Simulation summary

[r²SCAN+rVV10] SiH3 adsorbed on β-Si3N4(0001) with 6.0 NH2 and 6.0 NH per nm², coverage 0.67 per nm², intact: shortest nonbonded distance from adsorbate Si to surface N = 3.24 Å, largest change in Si-H bond length on adsorption = 0.006 Å